Calculations on Ca2GeS3 (P-3m1, #164) with PBEsol yield a hole mass (harmonic mean over directions) of 0.612 m_e, a shear modulus (Hill average) of 41.88 GPa, a Young's modulus (Hill average) of 103.3 GPa, an elastic constant C11 of 115.3 GPa and an elastic constant C12 of 31.44 GPa.